Computed values

## monoclinic Y2NiF8 (110) in C2/m, No. 12, slab thickness = 16.5 Å
DFT (PBEsol) results
magnetic moment: 0.18 μB/atom

## tetragonal PuPt2Si2 (100) in P4/nmm, No. 129, slab thickness = 6.3 Å
DFT (r2SCAN) results
remark: not the ground state
magnetic moment: 1.10 μB/atom

## orthorhombic Ti4Cu2Al3Pt in Amm2, No. 38
DFT (PBEsol) results
magnetic moment: 0.10 μB/atom

## Fr2Ni3S4 in Fmmm, (110) surface, 5.1 Å film
DFT (r2SCAN) results
magnetic moment: 0.22 μB/atom

## tetragonal Fe2PtNi (100) in I4/mmm, No. 139, slab thickness = 5.5 Å
BEEF-vdW results
magnetic moment: 1.76 μB/atom

## tetragonal Ta5Fe (101) in P4/mmm, No. 123, slab thickness = 12.1 Å
AM05 results
magnetic moment: 0.03 μB/atom

## monoclinic MnAuO3 in P2_1/m, No. 11
LDA+U results
remark: not the ground state
magnetic moment: 0.80 μB/atom

## tetragonal YFeSi (100) in P4/nmm, No. 129, slab thickness = 10.0 Å
AM05 results
magnetic moment: 0.24 μB/atom

## tetragonal Zr5Fe4Rh (101) in P4/mmm, No. 123, slab thickness = 9.3 Å
DFT-LDA results
magnetic moment: 0.37 μB/atom

## tetragonal ScHfCo2 (110) in P4/mmm, No. 123, slab thickness = 8.8 Å
DFT-LDA results
magnetic moment: 0.00 μB/atom

## Co3Ni in R-3m, (11-20) surface, 7.3 Å film
DFT (r2SCAN) results
magnetic moment: 1.58 μB/atom

## Np2Rh2In in P4/mbm, (100) surface, 7.5 Å film
DFT (PBEsol) results
magnetic moment: 1.43 μB/atom

## YMn3Al2Ga2O12 in C2/m
DFT (PBEsol) results
remark: not the ground state
magnetic moment: 0.60 μB/atom

## cubic NbCoNiAl in F-43m, No. 216
v2-sregTM results
magnetic moment: 0.35 μB/atom

## orthorhombic Nb6Mn5Ru (001) in Immm, No. 71, slab thickness = 6.5 Å
hybrid DFT (HSE06) results
magnetic moment: 0.73 μB/atom

## monoclinic MnCoPt2Ni2 (001) in P2/m, No. 10, slab thickness = 19.0 Å
hybrid DFT (HSE06) results
magnetic moment: 1.46 μB/atom

## tetragonal FePt3 (100) in I4/mmm, No. 139, slab thickness = 5.8 Å
DFT (r2SCAN) results
magnetic moment: 1.14 μB/atom

## orthorhombic IrNi6CuAg4 in Imm2, No. 44
DFT (r2SCAN) results
magnetic moment: 0.35 μB/atom

## tetragonal CoNi2Cu (110) in P4/mmm, No. 123, slab thickness = 5.2 Å
DFT (PBEsol) results
magnetic moment: 0.77 μB/atom

## CsCl-type DyAl
DFT (PBEsol) results
magnetic moment: 2.36 μB/atom

## MnPt2Zn8 in Immm, (010) surface, 10.5 Å film
hybrid DFT (HSE06) results
remark: not the ground state
magnetic moment: 0.39 μB/atom

## monoclinic MnCo2Se6 in C2/m, No. 12, isolated sheet, layer count 1
HISS results
remark: doubtful: the cells may be in different spin or electronic states, so their differences needn't come from the stated change
magnetic moment: 0.32 μB/atom

## TiCo3, (0001) slab, thickness t ≈ 8 Å
DFT (PBEsol) results
magnetic moment: 0.75 μB/atom

## zircon dysprosium orthovanadate (110), slab thickness = 5.0 Å
hybrid DFT (HSE06) results
magnetic moment: 0.83 μB/atom

## Mn4FeNi5 in P4/mmm, (110) surface, 7.7 Å film
DFT (r2SCAN) results
magnetic moment: 2.27 μB/atom

## hexagonal Co3Pd (10-10) in P6_3/mmc, No. 194, slab thickness = 8.9 Å
hybrid DFT (HSE06) results
remark: doubtful: the result may owe much to the strain of another method's geometry
magnetic moment: 1.59 μB/atom

## monoclinic Ti7Fe4Co2 in C2/m, No. 12
DFT (r2SCAN) results
remark: doubtful
magnetic moment: 0.48 μB/atom

## tetragonal La2FeAlO6 (100) in I4/m, No. 87, slab thickness = 5.4 Å
DFT (PBEsol) results
remark: not the ground state
magnetic moment: 0.50 μB/atom

## rhombohedral CoPtNi5 (11-20) in R3m, No. 160, slab thickness = 5.1 Å
DFT (r2SCAN) results
magnetic moment: 0.86 μB/atom

## orthorhombic SmCoGe (100) in Pnma, No. 62, slab thickness = 3.6 Å
PBEsol+SOC results
remark: doubtful
magnetic moment: 1.68 μB/atom

## V2CrS6 in C2/m
r²SCAN+D3(BJ) results
magnetic moment: 0.46 μB/atom

## Mn2Co4SnPb in P4/mmm
WC results
magnetic moment: 1.26 μB/atom